Relaxed structures from a DFT study of AlCl3 adsorbed on bare Pd(111)

They can include metastable forms and reference structures, such as a clean host or a free molecule. Learned potentials proposed many of the starting structures, and made any amorphous part.

A slab (Pd64), relaxed in vdW-DF2 with the first 32 atoms held:
64
Lattice="11.5682 0 0 -5.7841 10.0183 0 0 0 29.4364" pbc="T T F"
Pd 0 1.671 5.257
Pd 2.892 1.671 5.257
Pd 5.785 1.671 5.257
Pd 8.677 1.671 5.257
Pd -1.446 4.175 5.257
Pd 1.445 4.175 5.257
Pd 4.339 4.175 5.257
Pd 7.231 4.175 5.257
Pd -2.892 6.68 5.257
Pd 0 6.68 5.257
Pd 2.892 6.68 5.257
Pd 5.785 6.68 5.257
Pd -4.339 9.184 5.257
Pd -1.446 9.184 5.257
Pd 1.445 9.184 5.257
Pd 4.339 9.184 5.257
Pd 1.445 0.835 7.618
Pd 4.339 0.835 7.618
Pd 7.231 0.835 7.618
Pd 10.123 0.835 7.618
Pd 0 3.34 7.618
Pd 2.892 3.34 7.618
Pd 5.785 3.34 7.618
Pd 8.677 3.34 7.618
Pd -1.446 5.844 7.618
Pd 1.445 5.844 7.618
Pd 4.339 5.844 7.618
Pd 7.231 5.844 7.618
Pd -2.892 8.349 7.618
Pd 0 8.349 7.618
Pd 2.892 8.349 7.618
Pd 5.785 8.349 7.618
Pd 2.89 0.001 9.962
Pd 5.782 0.001 9.962
Pd 8.674 0.001 9.962
Pd 11.566 0.001 9.963
Pd 1.444 2.506 9.962
Pd 4.336 2.506 9.962
Pd 7.228 2.506 9.962
Pd 10.12 2.506 9.962
Pd -0.002 5.01 9.963
Pd 2.89 5.01 9.962
Pd 5.782 5.01 9.962
Pd 8.674 5.01 9.963
Pd -1.448 7.515 9.962
Pd 1.444 7.515 9.962
Pd 4.336 7.515 9.962
Pd 7.228 7.515 9.962
Pd 0.004 1.667 12.33
Pd 2.896 1.667 12.329
Pd 5.788 1.667 12.329
Pd 8.68 1.667 12.33
Pd -1.442 4.171 12.33
Pd 1.45 4.172 12.329
Pd 4.342 4.171 12.329
Pd 7.234 4.171 12.33
Pd -2.888 6.676 12.33
Pd 0.004 6.677 12.329
Pd 2.897 6.676 12.329
Pd 5.788 6.676 12.33
Pd -4.334 9.181 12.33
Pd -1.442 9.181 12.33
Pd 1.45 9.181 12.329
Pd 4.342 9.181 12.33
